[r2SCAN meta-GGA] Cu2InSeS2(110) slab (space group Cc), outermost layer a half-occupied layer of S, subsurface Cu and S: electron work function = 5.66 eV
[r2SCAN meta-GGA] Ti4CO(101) slab (space group I41md), outermost layer O, subsurface Ti and Ti2C: electron work function = 3.80 eV